We ran r2SCAN+rVV10 on FrAsSe3 [No. 4] and found that its hole mass along an axis tilted 20° from [101] is 2.0 mₑ, its m_h* along b is 2.1 mₑ and its hole mass along an axis tilted 10° from [10−1] is 4.3 mₑ.
We ran r2SCAN+rVV10 on C7H8MnO7 [P3221] and found that its O 2p electron count per atom (filled states) is 4.7 and its oxygen 2p band centre (filled states only, valence band top at zero) is -5.79 eV.
We ran DFT (r2SCAN) on SrCuOSe [No. 186] and found that its main component V_zz of the EFG tensor at Se is -11.7 ×10²¹ V/m² and its quadrupole asymmetry parameter for selenium is 0.00.
We ran hybrid DFT (HSE06) on Cs2RbK2CuSb2 [No. 166] and found that its computed smallest direct band-gap energy E_g,dir is 1.98 eV, its computed band gap in the presence of spin-orbit coupling is 1.61 eV and its computed min. direct gap (incl. SOC) is 1.83 eV.